Simulation summary

Compound	Case	Method	Remark	Result
fcc Rh(111) / ≈5 Å melt-quenched a-TaN / fcc Rh(111)	mean of 3 small samples, listed from the bottom up, close-packed rows parallel, the two leads aligned	r²SCAN + Landauer transport	this method missed its lab check on sharp joins of pure metals; a learned potential made the glass; it has moments that may be an artifact	specific resistance 3.06 fΩ m²
Mo(OH)* → MoO* + H* on Mo(111)	-	rev-vdW-DF2	this method puts whole depositions too far uphill	reaction energy (each species adsorbed separately) -0.48 eV
amorphous InGaZnO4 of low density (4.75 g/cm³)	H atom (neighbours Zn at 1.76 Å (which has 3 O), Zn at 1.78 Å (4 O); nearest O at 2.26 and 2.35 Å) with the most spin in its sphere at interstitial H (charge 0; as H on metal; nearest metals Zn at 1.8 Å, Zn at 1.8 Å, In at 2.7 Å, Ga at 2.9 Å and In at 3.1 Å)	r²SCAN	a learned potential made the glass; the structure isn't a minimum in HSE06; this form is never the stable one in HSE06	net s spin on the atom (in its PAW sphere) 0.189 electrons
gas-phase dissociative ionization e⁻ + SnMe3(CF3) → SnMe3 + CF3⁺ + 2 e⁻	-	B2GP-PLYP-D3(BJ)//ωB97X-D3(BJ)	not checked against measurements	thermochemical threshold energy at 0 K 12.08 eV